Computed values

Crystal  Symmetry  Method  Calculated bandgap [eV]
Co4HfTiSi4  Cmmm  HSE  0.00
SnSbAsO6  P312  PBEsol+SOC  1.31